formula & system & functional & remark & result \\
\hline
Zr substituting for Ti at the TiSi(111)/Si(001) interface & 0.56×10¹⁴/cm² & r2SCAN meta-GGA & an idealized interface; this method failed its lab check & segregation energy from bulk TiSi -0.42 eV; electron Schottky barrier height shift, doped minus undoped 0.00 eV \\
interstitial Cl at the Ti(0001)/4H-SiC(0001) interface & 3.05×10¹⁴/cm² & HSE06 hybrid DFT & the contact is strongly strained; a lone dopant may differ; an idealized interface; the same calculation in r2SCAN failed its lab check on Si and Ge & segregation energy from bulk 4H-SiC -10.16 eV; energy of segregation from the titanium interior to the interface -0.25 eV; impurity energy difference between bulk Ti and bulk 4H-SiC, E(Ti) − E(4H-SiC) -9.91 eV \\
CoSi$_{2}$(001)/Si(001) interface with a half-monolayer of Co and interstitial H & 0.84×10¹⁴/cm² & r2SCAN meta-GGA & the contact is strongly strained; an idealized interface; this method failed its lab check & energy of segregation from the silicon interior to the interface -1.87 eV; segregation energy from bulk CoSi$_{2}$ -0.98 eV \\
Ge-doped TiSi(111)/Si(001) interface (Ge on Si site) & 0.56×10¹⁴/cm² & r2SCAN meta-GGA & an idealized interface; this method failed its lab check & energy of segregation from the silicon interior to the interface -0.12 eV; segregation energy from bulk TiSi -0.45 eV; electron Schottky barrier height shift, doped minus undoped -0.01 eV \\
scandium substitution for platinum at the PtSi(001)/Si(001) interface & 0.84×10¹⁴/cm² & r2SCAN meta-GGA & another sort of site lies lower; an idealized interface; this method failed its lab check & segregation energy from bulk PtSi -1.61 eV \\
Be_Al or Be_Ga at the Al$_{0.25}$Ga$_{0.75}$N/GaN(0001) interface & 2.85×10¹⁴/cm² & r2SCAN meta-GGA & - & segregation energy from bulk GaN 0.00 eV; segregation energy from bulk Al$_{0.25}$Ga$_{0.75}$N -0.04 eV; impurity transfer energy from bulk GaN to bulk Al$_{0.25}$Ga$_{0.75}$N 0.05 eV \\
B_Ga or B_In at the In$_{0.25}$Ga$_{0.75}$As/GaAs(001) interface & 0.78×10¹⁴/cm² & r2SCAN meta-GGA & - & segregation energy from bulk GaAs -0.07 eV; segregation energy from bulk In$_{0.25}$Ga$_{0.75}$As 0.12 eV; change in the band offsets of In$_{0.25}$Ga$_{0.75}$As relative to GaAs 0.00 eV \\
Se substituting for Ge or Si at the CoSi$_{2}$(001)/Si$_{0.5}$Ge$_{0.5}$(001) interface & 1.62×10¹⁴/cm² & r2SCAN meta-GGA & the contact is strongly strained; a lone dopant may differ; an idealized interface; this method failed its lab check & segregation energy from bulk Si$_{0.5}$Ge$_{0.5}$ -1.36 eV; segregation energy from bulk CoSi$_{2}$ -1.13 eV; impurity transfer energy from bulk Si$_{0.5}$Ge$_{0.5}$ to bulk CoSi$_{2}$ -0.23 eV \\
Pt(311)/GaN(10-10) interface with Sn on the Ga site & 2.02×10¹⁴/cm² & HSE06 hybrid DFT & the reference site may not be converged; a lone dopant may differ; an idealized interface; the same calculation in r2SCAN failed its lab check on Si and Ge & segregation energy from bulk GaN -2.45 eV \\
Zn_Al or Zn_Ga at the AlAs/GaAs(001) interface & 1.56×10¹⁴/cm² & HSE06 hybrid DFT & - & segregation energy from bulk GaAs 0.04 eV; segregation energy from bulk AlAs -0.22 eV; impurity transfer energy from bulk GaAs to bulk AlAs 0.27 eV \\
Bi-doped TiSi(111)/Si(001) interface (Bi on Si site) & 1.12×10¹⁴/cm² & r2SCAN meta-GGA & the reference site may not be converged; a lone dopant may differ; an idealized interface; this method failed its lab check & segregation energy from bulk TiSi -2.74 eV; energy to move the dopant from the silicon interior to the TiSi interior 1.46 eV \\
Pt(001)/GaN(0001) interface with P on the N site & 1.42×10¹⁴/cm² & r2SCAN meta-GGA & a lone dopant may differ; an idealized interface; this method failed its lab check on Si and Ge & segregation energy from bulk GaN -1.76 eV \\
interstitial hydrogen segregated at the MoSi$_{2}$(001)/Si(110) interface & 1.59×10¹⁴/cm² & HSE06 hybrid DFT & the contact is strongly strained; an idealized interface; the same calculation in r2SCAN failed its lab check & energy of segregation from the silicon interior to the interface -1.81 eV; segregation energy from bulk MoSi$_{2}$ -0.98 eV; energy to move the dopant from the silicon interior to the MoSi$_{2}$ interior -0.83 eV \\
Si_Al or Si_In at the In$_{0.5}$Al$_{0.5}$As/InP(001) interface & 0.72×10¹⁴/cm² & r2SCAN meta-GGA & - & segregation energy from bulk InP -0.04 eV; segregation energy from bulk In$_{0.5}$Al$_{0.5}$As -0.26 eV \\
interstitial hydrogen segregated at the NiGe(001)/Ge(001) interface & 1.03×10¹⁴/cm² & r2SCAN meta-GGA & the contact is strongly strained; an idealized interface; this method failed its lab check & energy of segregation from the germanium interior to the interface -1.65 eV; segregation energy from bulk NiGe -0.84 eV; energy to move the dopant from the germanium interior to the NiGe interior -0.81 eV \\
K_i at the SiO$_{2}$/4H-SiC(0001) interface & 1.74×10¹⁴/cm² & HSE06 hybrid DFT & a lone dopant may differ; an idealized interface; this method failed its lab check & segregation energy from bulk 4H-SiC -11.66 eV \\
C49-TiSi$_{2}$(021)/Si(110) interface with interstitial F & 0.6×10¹⁴/cm² & r2SCAN meta-GGA & another sort of site lies lower; the contact is strongly strained; an idealized interface; this method failed its lab check & energy of segregation from the silicon interior to the interface -2.39 eV; E$_{seg}$ (bulk C49-TiSi$_{2}$ → interface) -3.65 eV \\
substitutional O on the As site at the Al$_{0.25}$Ga$_{0.75}$As/GaAs(001) interface & 1.56×10¹⁴/cm² & r2SCAN meta-GGA & - & segregation energy from bulk GaAs -0.53 eV; segregation energy from bulk Al$_{0.25}$Ga$_{0.75}$As -0.01 eV; impurity transfer energy from bulk GaAs to bulk Al$_{0.25}$Ga$_{0.75}$As -0.52 eV \\
interstitially incorporated K at the SiO$_{2}$/Si(110) boundary, abrupt interface structure & 1.59×10¹⁴/cm² & HSE06 hybrid DFT & another sort of site lies lower; a nearly equal site gives another shift; a lone dopant may differ; an idealized interface; this method failed its lab check & energy of segregation from the silicon interior to the interface -5.48 eV \\
Cl as an interstitial at the interface of MoSi2(110) on Si(001) & 1.12×10¹⁴ per cm² & r2SCAN meta-GGA & another sort of site lies lower; an idealized interface; this method failed its lab check & energy of segregation from the silicon interior to the interface -2.37 eV; segregation energy from bulk MoSi$_{2}$ -7.89 eV; energy to move the dopant from the silicon interior to the MoSi$_{2}$ interior 5.53 eV; electron Schottky barrier height shift, doped minus undoped 0.05 eV \\
P_Ge substitutional impurity at the NiGe(001)∥Ge(001) interface & 1.03×10¹⁴/cm² & HSE06 hybrid DFT & the contact is strongly strained; the reference site may not be converged; an idealized interface; the same calculation in r2SCAN failed its lab check & energy of segregation from the germanium interior to the interface -1.03 eV; segregation energy from bulk NiGe -0.29 eV; energy to move the dopant from the germanium interior to the NiGe interior -0.73 eV \\
Sn-doped NiGe(101)/Ge(111) interface (Sn on Ge site) & 0.9×10¹⁴/cm² & r2SCAN meta-GGA & an idealized interface; this method failed its lab check & energy of segregation from the germanium interior to the interface -0.50 eV; segregation energy from bulk NiGe -0.55 eV; electron Schottky barrier height shift, doped minus undoped -0.01 eV \\
Te in place of Si at the interface of GaP on Si(001) & 1.69×10¹⁴ per cm² & HSE06 hybrid DFT & - & energy of segregation from the silicon interior to the interface -0.25 eV \\
Er substituting for Ni at the NiSi(010)/Si(001) interface & 1.69×10¹⁴/cm² & r2SCAN meta-GGA & another sort of site lies lower; a lone dopant may differ; an idealized interface; this method failed its lab check & segregation energy from bulk NiSi -2.06 eV; electron Schottky barrier height shift, doped minus undoped -0.17 eV \\